Calculated properties

- Zr5C4O [R-3m]: r2SCAN meta-GGA formation energy per atom -1.39 eV atom⁻¹
- apatite-type Ba$_2$FLa$_3$O$_{12}$Si$_3$, (11-21) surface plane, F (out of LaOF) termination above half a layer of Ba$_2$La$_4$, O, O, 2 O, O, LaO (out of LaOF) and SiO$_2$: r2SCAN meta-GGA E$_{surf}$ 1.04 J m⁻²
- orthorhombic GaS$_3$Y [Ama2, #40], Si$_{\mathrm{Ga}}$, in the growth that favours it most: r2SCAN+rVV10 with HSE06 band edges (remark: further charges may be stable) formation energy with the Fermi level at midgap 0.01 eV
- orthorhombic CdHgTe$_2$ [Pmn2$_1$, #31], In$_{\mathrm{Cd}}$, in the growth that favours it most: r2SCAN+rVV10 with HSE06 band edges formation energy E$_f$ of the defect with charge +1 for a Fermi level at the top of the valence band -0.43 eV, formation energy E$_f$ of the defect with charge 0 for a Fermi level at the top of the valence band 0.28 eV
- orthorhombic BaIn$_2$Se$_4$ [Fddd, #70], In$_{\mathrm{Se}}$, site 32h at 0.02 0.09 0.75, in the growth that favours it most: r2SCAN+rVV10 with HSE06 band edges (remark: further charges may be stable) formation energy with the Fermi level at midgap 1.38 eV
- rhombohedral Nb$_6$Zn$_7$ [R-3m, #166], (10-11) surface plane, half a layer of Zn termination above 2 Zn: r2SCAN meta-GGA E$_{surf}$ 2.22 J m⁻²
- orthorhombic perovskite BaO$_3$Ti, Ta$_{\mathrm{Ti}}$, in the growth that favours it most: r2SCAN with HSE06 band edges (remark: further charges may be stable; By its imaginary polar vibration the perfect crystal would distort at 0 K, and these numbers are for the undistorted form) formation energy E$_f$ of the defect with charge +1 for a Fermi level at the top of the valence band -3.27 eV, formation energy E$_f$ of the defect with charge 0 for a Fermi level at the top of the valence band 0.39 eV
- SrPdO3 [C2221], (111) surface, ending in SrO2 over Pd, from the bulk band edges: HSE06 hybrid DFT E$_{vac}$ − E$_{CBM}$ 3.83 eV
- monoclinic Ba$_2$Hf$_3$O$_8$ [C2/m, #12], (100) surface plane, Ba termination above 4 O, from the bulk band edges: HSE06 hybrid DFT E$_{vac}$ − E$_{CBM}$ -1.76 eV
- wurtzite AlN [P63mc], Be on Al's site next to S on N's site: HSE06 hybrid DFT (remark: shallow levels aren't counted) upper limit of the stable charge-state range 1 e, minimum stable defect charge q 0 e
- rhombohedral Al$_7$Au$_3$Ca [R-3c, #167], (10-11) surface plane, half a layer of AuAl termination above Al: r2SCAN meta-GGA E$_{surf}$ 1.26 J m⁻²
- monoclinic CdCu$_2$Se$_3$SnTe [Cm, #8], Mn$_{\mathrm{Sn}}$: r2SCAN+rVV10 with HSE06 band edges (remark: further charges may be stable) unpaired electron count at charge 0 3, unpaired electron count at charge -2 5